DFT results

NpAs₂ in P4/nmm, No. 129, neutral point defect V_Np, 24-atom supercell
functional: DFT-PBEsol
remark: doubtful
net spin magnetization integrated over the cell: 19.16 Bohr magnetons